First-principles data

reaction Ni(iPr-dad)2(g) + 5 CH3OH(g) → Ni(s) + 4 HCN(g) + 5 CO(g) + 12 CH4(g), iPr-dad: 1,4-diisopropyl-1,4-diazabutadiene; r²SCAN+rVV10//rev-vdW-DF2 (remark: this method missed its lab check, putting depositions too far uphill); ΔE_elec of reaction 5.42 eV; ΔG at 200 °C with each gas at 1 bar -6.77 eV; ΔG at 300 °C with each gas at 1 bar -8.99 eV; ΔG at 400 °C with each gas at 1 bar -11.18 eV
reaction ZrCp2Cl2(g) + 2 SiH4(g) → ZrSi2(s) + 2 CpH(g) + 2 H2(g) + 2 HCl(g); optB88-vdW//rev-vdW-DF2 (remark: this method missed its lab check, putting depositions too far uphill); ΔE_elec of reaction 3.52 eV; ΔG at 200 °C with each gas at 1 bar 1.60 eV; ΔG at 300 °C with each gas at 1 bar 1.21 eV; ΔG at 400 °C with each gas at 1 bar 0.82 eV
reaction 2 Ni(acac)2(g) + 7 Al(C2H5)3(g) → Ni2Al3(s) + 4 Al(C2H5)2(acac)(g) + 13 C2H4(g) + 13/2 H2(g), acac: acetylacetonate; RPBE//rev-vdW-DF2 (remark: this method missed its lab check, putting depositions too far uphill); ΔE_elec of reaction -1.00 eV; ΔG at 200 °C with each gas at 1 bar -11.25 eV; ΔG at 300 °C with each gas at 1 bar -13.03 eV; ΔG at 400 °C with each gas at 1 bar -14.79 eV
reaction Ru(dmbd)(CO)3(g) + AlH(CH3)2(g) → RuAl(s) + 25/14 CHCCCH(g) + 3 CO(g) + 5 H2(g) + 6/7 CH4(g), dmbd: 2,3-dimethylbutadiene; RPBE//rev-vdW-DF2 (remark: this method missed its lab check, putting depositions too far uphill); ΔE_elec of reaction 8.97 eV; ΔG at 200 °C with each gas at 1 bar 2.35 eV; ΔG at 300 °C with each gas at 1 bar 1.21 eV; ΔG at 400 °C with each gas at 1 bar 0.07 eV